Simulation summary

Within HSE06, the neutral In_Ga defect in Ga4InIrY in P4/mmm (28 atoms per supercell) is found to have a near-Fermi-level density of states (DOS, window half-width ≈ 0.4 eV) of 0.241 states/eV per atom.
Within HSE06+D3(BJ), Hf-site vanadium in Br2Cl2Hf in P2/c (on 1 of 6 sublattice sites) is found to have a computed electronic gap between occupied and empty levels of 2.132 eV, a cell spin magnetic moment of 1 μ_B and a maximum local spin moment of 1.047 μ_B.
Within PBEsol, a sheet of In2Si2TeS5 is found to have a directional harmonic mean hole mass ⟨1/mh*⟩⁻¹ of 0.497 m_e.
Within optB88-vdW, the (10-11) surface of Co3Cu2 in R-3m (4.3 Å film) is found to have a net magnetization of 1.03 Bohr magnetons per atom.
Within HSE06, a (010) slab of IrSi in P2_1/c (film 6.8 angstroms in thickness) (remark: doubtful: it includes the strain energy of another functional's geometry) is found to have a surface formation energy of 2.23 J/m2.
Within r2SCAN, the (001) surface of PtPd8Sn2 in Immm (5.9 Å film) is found to have a workfunction of 4.86 eV.
The neutral H_i defect in GaHf3N in Cmcm (30 atoms per supercell) was studied in r2SCAN, where its displacement d_max of the most displaced host atom equals 0.044 Å.
Within HISS, In4P3Sb in P1 is found to have a computed largest energy gap near the Fermi level of 0.612 eV and a computed electronic gap between occupied and empty levels of 0.612 eV.
Within PBEsol, the neutral Va_Ga defect (site 1 of 4) in Ga5Ti3 in Pmmm (32-atom simulation cell, Ga-rich chemical potentials) is found to have an energy of formation of 1.23 eV.
Within LDA, AgPb8Pd in C222 (remark: doubtful: it includes the strain energy of another functional's geometry) is found to have a mixing enthalpy with respect to Ccce PdPb4 and Ccce AgPb4 of -3.550 meV/atom.
Within SOGGA11-X, the neutral Va_S defect (5-fold site) in AgCa3S8Y3 in R-3m (30 atoms per supercell) is found to have a computed largest energy gap near the Fermi level of 2.365 eV and a computed electronic gap between occupied and empty levels of 2.365 eV.
Within PBEsol, Ru substituting for Ag in delafossite AgInO2 in R-3m (1 in 7) (remark: doubtful: differences from other cells or methods may come from unequal k-meshes, smearings or other settings) is found to have a maximum local spin moment of 1.716 μ_B.
Within r2SCAN+rVV10, the neutral O_i defect in NiO6V2 in C2/c (36 atoms per supercell) is found to have a cell spin magnetic moment of 8 μ_B and a maximum local spin moment of 1.686 μ_B.
Within MACE-MPA-0 (machine-learned potential), the neutral Cu_i defect in O4RhTa in P2/c (vs. pure elements, 48 atoms/cell) is found to have an energy of formation of 2.53 eV.
Pd4Pt5 in I4/mmm was studied in HISS, where its computed band gap equals 0.00 eV.
AlBiNi2Ti2 in I-42d was studied in r2SCAN, where its polycrystalline shear modulus in the Voigt-Reuss-Hill approximation equals 73.54 GPa, its modulus of elasticity (Hill average) equals 185.1 GPa, its C11 equals 233.0 GPa, its C12 equals 79.21 GPa and its C13 equals 74.91 GPa.